First-principles data

When rhombohedral PbIn2CdO6 [R-3, rhombohedral] is calculated with r²SCAN (remark: doubtful), the harmonic average of the effective mass of holes over crystal directions is 1.431 m₀. We ran r2SCAN+rVV10 on tetragonal Ag3CuTl4S4 [I-42m, tetragonal] and found that its harmonic average of the effective mass of holes over crystal directions is 0.719 m₀ and its maximum phonon frequency at Γ (simulation cell) is 242.4 cm^-1.